First-principles data

orthorhombic YWO4 (yttrium tungsten oxide) in Cmmm, (0 1 0) surface, 6.9 Å thick layer / DFT-PBEsol / density of states within about 0.2 eV of the Fermi energy: 0.667 states/eV per atom
Au4In5Sn3 in Cm, Cd substituting for In (site 3 of 5), 1 in 15 / DFT-PBEsol / substitution energy: 0.00 eV